Computed values

| Crystal | Symmetry | Case | Theory | Result |
|---|---|---|---|---|
| orthorhombic LiCN | #62 | (011) surface plane | r²SCAN | surface energy 0.16 J/m2 |
| orthorhombic CoFeP | #62 | (210) surface plane | BEEF-vdW, on RPBE's structures | BEEF-vdW oxygen adsorption energy E_ads 0.03 eV |
| rhombohedral LiGe3SbTe5 | #160 | neutral Te vacancy | r2SCAN+rVV10 | change in net magnetic moment per vacancy 0.00 Bohr magnetons |
| alpha-Ga2O3 | - | - | derived from a search for surface states (r2SCAN) | fraction of the bulk semilocal band gap retained at the surface 100 % |